First-principles data

Crystal; Space group; Theory; Volume [Å³ per atom]
monoclinic Hf2V6SiGe3; C2; GGA-PBEsol; 15